compound; symmetry; case; method; result
cubic perovskite PbZrO3; -; -; RPBE; calculated band-gap energy 2.30 eV
ordered In0.75Ga0.25Te; I422, tetragonal; +1.5% biaxial strain in the (110) plane; PBEsol; "total energy per atom referenced to zero strain 2.607 meV/atom; mean in-plane stress (negative in compression) 0.918 GPa"